aqueous Si-F hydrolysis on post-halogen-etch Si (Si(SiH3)3-F cluster) with H3O⁺ as the acid, microsolvated by 2 additional H2O, c(etchant) = 1 mol/L, direct path without an adduct by DLPNO-CCSD(T)/CBS//B3LYP-D4 plus ωB97M-V/SMD solvation (remark: this method missed its lab check; probably too high, as the hydronium must stay beside the bond) → effective activation Gibbs energy at 25 °C (maximum rise above the lowest preceding minimum, reactants included) 89.3 kJ/mol, decadic logarithm of the Eyring–Polanyi rate per bond in s⁻¹ at 25 °C with etchant at 1 mol dm⁻³ -2.8
α-cristobalite SiO2(101) with 4.9 single silanols per nm², C atom (in C8H20HfN2; bonded to 2 H, N and C; C-N 1.47 Å, C-C 1.53 Å; one of 3 alike) of the adsorbed product of the step O-Hf(NEt2)3* + H → O-Hf(NEt2)2* + HNEt2 (earlier: Hf(NEt2)4 binds at O-H and loses NEt2 as HNEt2), coverage 0.61 per nm² by PBEsol ΔSCF on r2SCAN+rVV10 geometries (remark: its lab check passed, but had no case like this; the product may have lower forms) → C 1s binding energy (referenced to the vacuum level of the adsorbate-free surface, calibrated to one measured line) 290.52 eV